Simulation summary

Substitutional Pd on the Hf site (Pd_Hf) in monoclinic hafnium(IV) oxide [No. 14] (μ_tot(q = -2) = 0 μB, μ_tot(q = -3) = 1 μB) was studied in DD-r2SCAN (remark: such values missed their lab check), where its relaxation energy (charge -2, from the geometry of charge -3) equals 1.39 eV, its Huang Rhys factor (charge -2, from the geometry of charge -3) equals 27, its effective phonon energy (charge -2, along the -2/-3 configuration coordinate) equals 46 meV, its relaxation energy (charge -3, from the geometry of charge -2) equals 1.37 eV, its Huang Rhys factor (charge -3, from the geometry of charge -2) equals 30 and its effective phonon energy (charge -3, along the -2/-3 configuration coordinate) equals 41 meV. Within transition-state theory on rev-vdW-DF2//r2SCAN+rVV10, bis(2,4-dimethylpentadienyl)ruthenium adsorbed on a full inhibitor layer of acetylacetone (enol) (bound by Hacac → C5H7O2* + ½ H2; 2.5 per nm²), less one molecule per cell, on bare Ru(0001) slab (1.57 nm² supercell, gas pressure 10 Pa) (remark: not checked against measurements; with estimated vibrations) is found to have a log10 of the equilibrium fractional coverage by the intact molecule, ignoring reactions (250 °C) of -7.3. The reaction Si3H8(g) → SiH(SiH3)2* + H* (dissociative adsorption; SiH(SiH3)2 goes to the Ge atom and H to the Si atom) at the two atoms of one dimer (bare Si and bare Ge) on clean Si(001)-(2×1) (surface cell area 2.36 nm²) was studied in r2SCAN+rVV10 (remark: not checked against measurements), where its adsorption energy before reaction (negative if bound) equals -0.83 eV and its reaction energy (from the separated reactants to the product) equals -2.50 eV. A germanium–oxygen divacancy (V_Ge–V_O) in rutile germanium(IV) oxide [No. 136] (charge -1, spin 1/2, about Cs symmetry, nucleus: Ge with 6 O at 1.87 to 1.95 Å, 3.36 Å from the atom with the most spin) was studied in PBEsol on HSE06 geometries (remark: the isotropic part lacks core polarization), where its isotropic ⁷³Ge hyperfine coupling a equals 1.05 MHz and its axial ⁷³Ge hyperfine coupling b (A∥ = a + 2b) equals -0.04 MHz. Within r2SCAN + Landauer transport, Ni at the Σ9 (114)[1-10] symmetric tilt boundary in body-centred cubic Mo (occupying Mo lattice sites, 4.75 solutes per nm²) (remark: this method missed its lab check on pure metals' clean boundaries) is found to have a specific resistance added to the clean boundary's of 0.157 fΩ m², a specific resistance of 1.05 fΩ m², a mean electron reflection probability of 56.3 % and a Landauer conductance per area of 0.5373 ×10¹⁵ S/m². the gas-phase reaction [Sn(NEtMe)2]2 → 2 Sn(NEtMe)2 was studied in ωB97M-V//PBE0-D3(BJ) (remark: not checked against measurements), where its dissociation enthalpy at 298 K equals 134.8 kJ/mol, its Gibbs energy of reaction at 298 K and 1 bar equals 73 kJ/mol, its Gibbs energy of reaction at 500 K and 1 bar equals 30 kJ/mol and its Gibbs energy of reaction at 700 K and 1 bar equals -11 kJ/mol. Within ωB97M-V/SMD//B3LYP-D4, the oxidative reaction of CH3C(O)OOH with the Si–Si linkage of the silicon model cluster SiH₂F–SiH₃ in aqueous medium (explicit solvation by 3 extra waters, 1 molar etchant, oxidation in more than one elementary step) (remark: this method missed its lab check) is found to have a Gibbs energy barrier at 25 °C (largest rise from the reactants or any minimum reached first) of 76.2 kJ/mol, a log10 of the Eyring rate per bond in s⁻¹ (25 °C, 1 mol/L of etchant) of -0.6 and a log10 of the second-order Eyring rate constant per bond in L mol⁻¹ s⁻¹ (25 °C, dilute limit) of -0.6. The reaction B-O + H2O → B-OH + H-O of one molecule with one B-O bond in borophosphosilicate glass (BPSG) with 3 B and 2 P atoms per 14 Si atoms (Si₂₈B₆P₄O₇₅ cell) (single site picked for low TS energy, d(B–O) = 1.37 Å, attacked B coordination 3 O, leaving O coordination 1 B + 1 Si, ∠B–O–Si = 123°) was studied in r2SCAN+rVV10 (remark: this method missed its lab check on reaction energies; the glass is a bond-switching model; other bonds change too), where its reaction energy (from the free gas and the empty glass, negative if favourable) equals -0.41 eV. Within r2SCAN meta-GGA, an O atom (bonded to 1 In, 2 Ga and 1 Zn at 1.83 to 2.35 Å) in a-InGaZnO₄ at a low density of 4.75 g/cm³ (melt-quench model no. 7, without defects) (remark: such values missed their lab check; a learned potential made the glass) is found to have a quadrupole coupling C_Q of ¹⁷O of -3.76 MHz and a field-gradient asymmetry η of 0.27. The reaction O-H* + SiH(NMe2)3 → O-SiH(NMe2)2* + HNMe2 (SiH(NMe2)3 = tris(dimethylamino)silane) at a full inhibitor layer of (dimethylamino)trimethylsilane (bound by SiMe3(NMe2) + H* → SiC3H9* + C2H7N; 2.8 per nm²), less one molecule per cell, on amorphous SiO₂ with 4.1×10¹⁴ OH/cm² (1.45 nm² surface unit cell) was studied in ωB97M-V//r2SCAN+rVV10 (remark: not checked against measurements; a higher saddle may lie on the way; an unconfirmed saddle; one patch of a glass that a learned potential made; the slab has a lower form), where its transition-state energy (relative to the separated reactants) equals 0.09 eV, its activation barrier (from the adsorbed state) equals 0.89 eV and its shift of the transition-state energy by the inhibitor (inhibited less uninhibited surface, each at its best site) equals 0.76 eV. an isolated neutral O–S atom pair (head-on impact, CM-frame energies, lowest electronic state obtained) was studied in scalar-relativistic r2SCAN (remark: not checked against measurements), where its distance of closest approach (at 1000 eV) equals 0.330 Å and its distance of closest approach (at 3000 eV) equals 0.1996 Å. AlH(hfac)* → AlH* + hfac* on the Ir(111) surface (hfac: hexafluoroacetylacetonate) was studied in harmonic transition-state theory on optB88-vdW//rev-vdW-DF2 (remark: the same calculation in rev-vdW-DF2 missed its lab check on barriers; a bond is so stretched that an adsorbate may be little more than its pieces), where its log10 of the forward rate constant in s⁻¹ (200 °C) equals -4.2, its log10 of the forward rate constant in s⁻¹ (300 °C) equals -1.2 and its log10 of the forward rate constant in s⁻¹ (400 °C) equals 0.9. Within ωB97X-D3(BJ), the product complex of the gas-phase reaction Si(CH3)3(OCH3) + Si(OH)(OSiH3)3 → Si(CH3)3(OSi(OSiH3)3) + CH3OH (singlet; second reactant: a molecular model of a lone silanol; surface modeled: silica) is found to have a H-O distance (bond that the reaction forms) of 0.97 Å and a H-O Mayer bond order (bond that the reaction forms) of 0.94. Within PBEsol on r2SCAN+rVV10 geometries, a vacuum-separated ZrO₂ (101) slab containing 8 cation planes and constructed from the non-centrosymmetric orthorhombic structure (space group Pca2_1) (polar axis along c, 1 O replaced by NH on each surface per 37 Å² cell) (remark: not checked against measurements) is found to have an energy of the crystal that it was cut from relative to the bulk monoclinic (P21/c) phase of 52.3 meV per cation. Within RPBE on rescaled rev-vdW-DF2 geometries, outward migration of carbon at the Ni/Si-terminated (111) surface of NiSi (axes b < a < c, 1.3 C atoms/nm², from its most stable site up to 2.15 Å deep to that on the surface) (remark: not checked against measurements; a host atom moved far off its site; the saddle leads to a state with a displaced host atom) is found to have an overall barrier (without zero-point energy) of 0.69 eV. Within r2SCAN-D4//PBE0-D3(BJ), the gas-phase reaction InH2(NEtMe) → InH(NEtMe) + H (remark: not checked against measurements) is found to have a bond dissociation enthalpy at 298 K of 287.4 kJ/mol.